formula & system & theory & remark & result \\
\hline
reaction [MoO$_3$F(H$_2$O)$_2$]⁻(aq) ⇌ [MoO$_3$F(OH)(H$_2$O)]²⁻(aq) + H⁺(aq) & - & ωB97M-V/SMD//B3LYP-D4 with 12 explicit outer waters & this method missed its lab check; the method's mean absolute error on like measurements is 1.6 log units & pKa at 25 °C 8.7; standard Gibbs energy of reaction at 25 °C 49.9 kJ/mol \\
uptake of one H$_2$O molecule by [SiF(OH)$_3$](aq) yielding [SiF(OH)$_4$]⁻(aq) plus H⁺(aq) & - & r2SCAN-D4/SMD//B3LYP-D4 with 12 explicit outer waters & the same calculation in ωB97M-V/SMD missed its lab check; the method's mean absolute error on like measurements is 2.6 log units & pKa at 25 °C 7.4 \\
ionization of aqueous C$_6$H$_6$O$_3$ to C$_6$H$_5$O$_3$⁻ and H⁺ & ligand, in any protonation state: maltolate & ωB97M-V/C-PCM//B3LYP-D4 with no outer waters and a literature proton hydration energy & the same calculation in ωB97M-V/SMD missed its lab check & pKa at 25 °C 16.6 \\
[Mn(NH$_2$OH)(H$_2$O)$_5$]²⁺(aq) ⇌ [Mn(NH$_2$OH)(OH)(H$_2$O)$_4$]⁺(aq) + H⁺(aq) & ligand, in any protonation state: hydroxylamine & ωB97M-V/SMD//B3LYP-D4 with 12 explicit outer waters & this method missed its lab check; the method's mean absolute error on like measurements is 1.6 log units & pKa at 25 °C 7.6; standard Gibbs energy of reaction at 25 °C 43.5 kJ/mol \\